Calculated properties

crystal & space group & case & theory & remark & result \\
\hline
adsorbate-free Ta (110) facet & - & O atom (bonded to C; one of 2 alike) of intact adsorbed Mo(CO)6, coverage 0.81 per nm² & PBEsol ΔSCF on r2SCAN+rVV10 geometries & its lab check passed, but had no case like this; a charge-transfer final state, so the main line may lie higher & E$_B$(O 1s) (E$_F$ = 0, calibrated to one experimental line) 532.32 eV \\
slab model of the orthorhombic Pca21 Hf$_{0.5}$Zr$_{0.5}$O$_2$ (011) surface (free-standing, 8 cation layers) & - & polar axis c, Hf and Zr in alternate planes, at -1.5% biaxial strain, bare & r2SCAN+rVV10 & not checked against measurements; includes the effect of the field from its faces' net charge; it may have no barrier to the lower form; only metastable & half the slab's total excess 2D stress along the 5.17 Å lattice vector (tensile positive) -1.71 N/m; half the slab's total excess 2D stress perpendicular to the 5.17 Å lattice vector (tensile positive) 1.75 N/m; absolute off-diagonal in-plane component of the excess stress tensor per face, with one axis along the 5.17 Å cell edge 2.35 N/m \\
non-crystalline In–Ga–Zn oxide with [In]:[Ga]:[Zn] = 3:1:1 & - & In atom (bonded to 5 O at 2.08 to 2.30 Å), defect-free, quenched sample 5 & HSE06 on r2SCAN geometries & such values missed their lab check, which had only other elements; a learned potential made the glass & C_Q(¹¹⁵In) -164 MHz \\
reactant complex (RC) for the abstraction IrH(PF$_3$)$_4$(g) + H(g) → Ir(PF$_3$)$_4$(g) + H$_2$(g) & - & doublet & r2SCAN-D4//ωB97X-D3(BJ) & not checked against measurements; strong spin-orbit coupling is left out & relative enthalpy at 298 K (vs. separated reactants) -0.4 kJ mol⁻¹ \\
clean Ge(100)-p(2×2) with buckled dimers & - & O atom (in CH3O; bonded to C, and to Ge of the surface) of the adsorbed product of the step MeOH → OMe* + H* (MeOH dissociates at a bond to H), coverage 0.78 per nm² & HSE06 ΔSCF on r2SCAN+rVV10 geometries & not checked against measurements; the product may have lower forms & O 1s core-level shift relative to O bonded to H and C in gas-phase methanol -3.37 eV \\
a-Ga$_2$O$_3$ & - & one Kr atom, at one cell's lowest site, centred 2.58 Å from the nearest atom of the undisturbed glass, closest contact Kr to O 2.89 Å & r2SCAN+rVV10 & not checked against measurements; a learned potential made the glass & E$_{sol}$ (vs. free gas, < 0 if bound) 0.47 eV; zero-point energy correction to the solution energy 0.02 eV \\
bixbyite indium(III) oxide & Ia$\bar{3}$ & zirconium substitutional on indium adjacent to interstitial oxygen, charge -1, C1 symmetry, atom: the defect's O, with 1 Zr, 3 In and 6 O as neighbours & DFT-r2SCAN & - & highest local vibrational mode (LVM) frequency with only this atom allowed to move 608 cm-1; Einstein wavenumber along the intermediate principal axis (all other atoms fixed) 510 cm-1; single-atom vibrational frequency in the softest direction with all other atoms frozen 324 cm-1 \\
h-boron nitride & - & silicon substitutional on boron adjacent to a boron vacancy, at the measured lattice, charge -1, spin 1/2, about C1 symmetry, nucleus: B with 3 N at 1.39 to 1.47 Å, 3.89 Å from the atom with the most spin & DD-PBE0 on HSE06 geometries & - & isotropic hyperfine parameter a for ¹¹B 12.1 MHz; A$_{dip}$(¹¹B) (A∥ = A$_{iso}$ + 2A_dip) 3.55 MHz; ¹¹B quadrupolar coupling constant C$_Q$ 3.46 MHz; Voronoi spin population of the atom 0.011 electrons \\
H$_2$(ads) → 2 H(ads) on Rh(211) with 7.5 preadsorbed O atoms per nm² & - & 1.07 nm² cell & rev-vdW-DF2 & - & d(H–H) at the saddle point for the bond being cleaved 1.20 angstrom; magnitude of the imaginary frequency at the transition state in the rigid-slab approximation 553 cm-1; net adsorbate charge at the transition state from Bader analysis -0.01 e; zero-point energy contribution to the forward activation barrier -0.05 eV \\
non-crystalline In–Ga–Zn oxide with [In]:[Ga]:[Zn] = 2:1:3 & - & O atom (neighbours Zn at 1.86 Å (which has 3 O), Zn at 1.97 Å (4 O), Zn at 2.05 Å (3 O), Zn at 2.07 Å (4 O); 2.51 Å from the defect) at an O vacancy holding two H (charge 0; as two H on metals; the missing O was bonded to 2 In and 2 Zn; nearest metals In at 2.2 Å, In at 2.2 Å, Zn at 2.4 Å, Zn at 3.1 Å and Zn at 3.1 Å) & HSE06 ΔSCF on r2SCAN geometries & not checked against measurements; a learned potential made the glass & O 1s core-level binding energy shift relative to the O average in the defect-free film -0.27 eV \\
H interstitial in amorphous In-Ga-Zn-O (In:Ga:Zn = 1:3:2) & - & 168-atom sample no. 1 & HSE06 (relaxed in HSE06) + transition-state theory with r2SCAN prefactors & a learned potential made the glass; the activation energy is too high, to judge by measurements & log D (base 10, D in cm²/s) for the +1 charge state at 100 °C -19.1; log D (base 10, D in cm²/s) for the +1 charge state at 200 °C -15.4 \\
near-interface V_As in a pseudomorphic In$_{0.5}$Al$_{0.5}$As/In$_{0.5}$Ga$_{0.5}$As(001) heterostructure & - & 3.7 Å into the In0.5Ga0.5As from interface 1, at a site bonded to 2 Ga + 2 In & DFT-HSE06 & one site in one model & net spin magnetic moment in charge state +3 0.00 Bohr magnetons; shortest In···In separation across the vacancy, charge state +3 4.98 angstrom \\